Simulation summary

Formula, Symmetry, Case, Method, Remark, Result
Ru2Rh3CoAl6, I4/mmm, "neutral Rh vacancy (14-fold site), 24-atom cell, from the pure elements", DFT (PBEsol), doubtful, formation energy 2.60 eV
NiCoCaSi2, I-4m2, -, r2SCAN meta-GGA, -, lattice constant a 3.889 Å; lattice constant c 9.845 Å; density 4.771 g/cm³; mean distance to the nearest neighbour 2.427 Å; shortest distance between two atoms 2.276 Å
Rb4CuSi2O7, P-1, "N substituting for O (site 3 of 4), 1 in 14", DFT (PBEsol), doubtful, net spin moment of the cell 1 μB; largest spin moment on one atom 0.601 μB
ZrTl2F6, P-3m1, "cadmium at the thallium position (Cd(Tl)), 1/6 substitution", LAK, doubtful: it includes the strain energy of another functional's geometry, substitution energy 1.57 eV
Co2Rb5O4, P-1, "iridium at the cobalt position (Ir(Co)) (3-fold site), 1/8 substitution", HSE06 hybrid DFT, doubtful: it includes the strain energy of another functional's geometry, substitution energy 2.43 eV
SrY2Te4, Cmcm, -, HSE06 hybrid DFT, -, lattice constant a 4.407 Å; lattice constant b 14.43 Å; lattice constant c 15.16 Å; density 5.343 g/cm³; mean distance to the nearest neighbour 3.068 Å; shortest distance between two atoms 2.997 Å
lanthanum aluminate, C2/c, "(010) surface, d_slab = 9.8 Å", r2SCAN meta-GGA, -, electron affinity 2.06 eV
ordered Hf3Te0.25S0.75, P1, -, r2SCAN meta-GGA, -, density of states within about 0.4 eV of the Fermi level 0.617 states/eV per atom; energy of mixing from Hf3Te and Hf3S in the I-4 structure 23.44 meV/atom
CaKRbH4, I4mm, "neutral hydrogen vacancy (V(H)) (site 3 of 3), supercell size: 35 atoms", DFT (PBEsol), -, net spin moment of the cell 1 μB; largest spin moment on one atom 0.053 μB
AlNbCN, P3m1, "neutral Nb vacancy (next to 4 C), 36-atom cell", HISS, -, density of states within about 0.4 eV of the Fermi level 0.228 states/eV per atom
Al2Ga2N3As, Cm, "neutral gallium vacancy (V(Ga)) (site 4 of 4), supercell size: 32 atoms", vdW-DF2, -, density of states within about 0.4 eV of the Fermi level 0.084 states/eV per atom
MoV5, Cmmm, "(100) surface, d_slab = 8.5 Å", r2SCAN meta-GGA, -, mean distance to the nearest neighbour 2.504 Å; distance between the film's outermost nuclei 6.251 Å; shortest distance between two atoms 2.478 Å
AlPd2Sr2, Fdd2, "(100) surface, d_slab = 7.7 Å", DFT (PBEsol), -, work function 3.02 eV
Hf3Si3N8, C2, "gallium at the silicon position (Ga(Si)) (site 2 of 2), 1/6 substitution", LAK, -, net spin moment of the cell 1 μB; largest spin moment on one atom 0.206 μB
Pb2CdSTe2, P-3m1, "(11-20) surface, 6.5 Å film", DFT (PBEsol), -, surface energy 0.43 J/m2
Co2LaAsN, Cmcm, "(100) surface, d_slab = 5.6 Å", r2SCAN meta-GGA, -, mean distance to the nearest neighbour 2.071 Å; distance between the film's outermost nuclei 3.919 Å; shortest distance between two atoms 1.746 Å
PtCo3La2As4, P-4m2, "neutral arsenic vacancy (V(As)) (site 3 of 3), supercell size: 30 atoms", r2SCAN meta-GGA, -, density of states within about 0.4 eV of the Fermi level 0.498 states/eV per atom; spin polarisation near the Fermi level -5.81 %; net spin moment of the cell 4.921 μB; largest spin moment on one atom 1.873 μB
MgCaBa3, Cmcm, "(010) surface, d_slab = 12.1 Å", HSE06 hybrid DFT, -, theoretical band gap 0.00 eV
In2Ni2Ca, I4/mmm, -, HSEsol, -, density of states within about 0.4 eV of the Fermi level 0.445 states/eV per atom
MnCo2Sn, Fm-3m, "Rh substituting for Co, 1 in 16", DFT (PBEsol), -, substitution energy -0.42 eV
InZn2Sr, R3m, "neutral zinc vacancy (V(Zn)) (6-fold site), supercell size: 32 atoms", DFT (PBEsol), -, density of states within about 0.4 eV of the Fermi level 0.519 states/eV per atom
CaRb4Br6, R-3c, "neutral rubidium vacancy (V(Rb)) (6-fold site), 44-atom supercell, elemental reference states", DFT-LDA, doubtful: it includes the strain energy of another functional's geometry, formation energy 5.06 eV
Zr3Hf4N8, C2/m, "molybdenum at the zirconium position (Mo(Zr)) (site 2 of 2), 1/6 substitution", N12, -, density of states within about 0.4 eV of the Fermi level 0.272 states/eV per atom
BaSr3Zn8Al2Sn6, Fmm2, -, r²SCAN+SOC, doubtful: it includes the strain energy of another functional's geometry, formation energy -0.40 eV/atom